bond-breaking step that turns adsorbed CH₂NH₂ into adsorbed CH₂NH plus hydrogen adatom on Al/Ru-terminated RuAl(110)
functional: harmonic transition-state theory on optB88-vdW//rev-vdW-DF2
remark: the same calculation in rev-vdW-DF2 missed its lab check on barriers
log10 of the forward rate constant in s⁻¹ (200 °C): 4.5
log10 of the forward rate constant in s⁻¹ (300 °C): 6.1
log10 of the forward rate constant in s⁻¹ (400 °C): 7.2
log10 of the backward rate constant in s⁻¹ (300 °C, per site at unit coverages): 1.7

Ru(CH₂CHCHCH₂)(CO)₃* + O* → Ru(CO)₃* + CH₂CHCHCH₂O* on Ru(0001) (10.1 O/nm² precoverage), 1.59 nm² of surface per periodic cell
functional: harmonic transition-state theory on optB88-vdW//rev-vdW-DF2
remark: the same calculation in rev-vdW-DF2 missed its lab check on clean surfaces' barriers; a ligand is bound by another atom than usual; the barrier may be too low, as DFT didn't follow the whole path; a lower path may have been missed; only an estimate, as no saddle converged; may be too fast, as any rise to the separated fragments isn't counted
log10 of the forward rate constant in s⁻¹ (200 °C, per site at unit coverages): -7.7
log10 of the forward rate constant in s⁻¹ (300 °C, per site at unit coverages): -3.7
log10 of the forward rate constant in s⁻¹ (400 °C, per site at unit coverages): -0.8

N₂H₄* + F* → NH₂NH* + HF* on Ir(211) (12.8 F/nm² precoverage), 1.09 nm² of surface per periodic cell
functional: harmonic transition-state theory on rev-vdW-DF2
remark: this method missed its lab check on clean surfaces' barriers; the layer rearranges into a higher form than its reference, and a lower one may exist
log10 of the forward rate constant in s⁻¹ (200 °C, per site at unit coverages): 1.4
log10 of the forward rate constant in s⁻¹ (300 °C, per site at unit coverages): 3.5
log10 of the forward rate constant in s⁻¹ (400 °C, per site at unit coverages): 5.0

elementary step cyclo[CH(O)CHCHCHCH]* + O* -> cyclo[CCHCH(O)CHCH]* + OH* on the Rh(100) surface
functional: harmonic transition-state theory on rev-vdW-DF2
remark: this method missed its lab check on barriers
log10 of the forward rate constant in s⁻¹ (200 °C, per site at unit coverages): -1.2
log10 of the forward rate constant in s⁻¹ (300 °C, per site at unit coverages): 1.2
log10 of the forward rate constant in s⁻¹ (400 °C, per site at unit coverages): 2.9
log10 of the backward rate constant in s⁻¹ (300 °C, per site at unit coverages): 4.8